[PBEsol] CaYPt4Ga2 in P-6m2: bulk modulus = 105 GPa
[SevenNet-l3i5 (machine-learned potential)] Mg2RuPtCu4 in I4/mmm: bulk modulus = 131 GPa
[PET-MAD-S 1.6 (machine-learned potential)] Pb2CdS2Se in I4/mmm: bulk modulus = 55 GPa
[PBEsol] CdTlAsSe in R3m: bulk modulus = 48 GPa
[PBEsol] Ti4CN3 in P-3m1: bulk modulus = 283 GPa
[HSE06] Ta2NbNi in P4/mmm: bulk modulus = 205 GPa
[MACE-MPA-0 (machine-learned potential)] AlPSe4 in I-4: bulk modulus = 18 GPa
[PBEsol] Ta4NbW in Amm2: bulk modulus = 218 GPa
[PET-OMat-S (machine-learned potential)] CoMoF6 in R-3 (remark: not the ground state): bulk modulus = 26 GPa
[MACE-MPA-0 (machine-learned potential)] Ba4B2O6BrCl in P3m1: bulk modulus = 40 GPa
[PBEsol] CaYPd6Au4 in Immm: bulk modulus = 141 GPa
[PET-OMat-S (machine-learned potential)] Rh3Ni2 in C2/m: bulk modulus = 220 GPa
[PET-OMat-S (machine-learned potential)] Mo6RuAg in Pm-3: bulk modulus = 234 GPa
[PET-OMAD-S (machine-learned potential)] In6GaPAs6 in R3m: bulk modulus = 55 GPa
[PET-MAD-S 1.6 (machine-learned potential)] In3Ga3Sb2As4 in Cm: bulk modulus = 53 GPa
[SevenNet-l3i5 (machine-learned potential)] La2TeS in R-3m: bulk modulus = 59 GPa
[PBEsol] Ir2PtNiAl2 in P4mm: bulk modulus = 245 GPa
[MACE-MPA-0 (machine-learned potential)] YWO4 in Cmmm: bulk modulus = 169 GPa
[PBEsol] VMoIrRh in Pmmm: bulk modulus = 299 GPa
[PBEsol] Ta2WNb2 in I4mm: bulk modulus = 215 GPa
[PET-OMAD-S (machine-learned potential)] PbSi5 in Imm2: bulk modulus = 72 GPa
[HSE06] TiWNi2Zn2 in P-3m1: bulk modulus = 181 GPa
[MACE-MPA-0 (machine-learned potential)] ScCo2ZnGe2 in P-3m1: bulk modulus = 112 GPa
[r2SCAN] Li2BaSnTe2Se2 in Fmm2: bulk modulus = 28 GPa